Simulation summary

| compound | space group | functional | remark | result |
|---|---|---|---|---|
| gamma-Ta$_{2}$Ba$_{4}$O$_{9}$ (10$\bar{1}$1) surface | P6$_{3}$/m | r2SCAN | perhaps lowered by a distortion | surface formation energy 0.88 J/m^2 |
| triclinic Nb$_{15}$In$_{16}$AuO$_{48}$ | P1 | r²SCAN+rVV10 | - | formation energy from the elements -2.24 eV per atom |
| hexagonal La$_{2}$Si$_{3}$O$_{9}$ | P6$_{3}$/m | DD-RSH-CAM with spin-orbit coupling | - | calculated energy band gap 8.25 eV |
| chalcopyrite MgSiSb$_{2}$ | - | r²SCAN+rVV10 | - | bulk elastic modulus 50 GPa |
| La2InH2 | I4/mmm | r2SCAN | - | bulk elastic modulus 54 GPa |
| tetragonal Cr$_{2}$La$_{3}$N$_{6}$ | I4/mmm | r2SCAN | - | ρ 6.77 g cm⁻³; energy relative to competing phases 111 meV/atom; energy of cohesion 5.51 eV per atom; Fermi-level density of states 0.37 per eV per atom |
| tetragonal AlCd$_{2}$AgSe$_{4}$ | I$\bar{4}$2m | r²SCAN+rVV10, without spin-orbit coupling, over all directions | - | m$_{e}$* 0.14 m_0 |
| monoclinic CdMg$_{2}$Te$_{3}$ | Cc | derived from HSE06, and from the study of doping limits (r²SCAN+rVV10, against HSE06's band edges) | - | energy span from the hole-doping limit to the electron-doping limit 2.30 eV |